First-principles data

When triclinic CrAlCa₂F₁₀ (No. 2) is calculated with PBEsol+U (remark: doubtful: it includes the strain energy of another functional's geometry), the formation energy referenced to the C2/c phases of CaCrF₅ and CaAlF₅ is 2.479 meV atom⁻¹.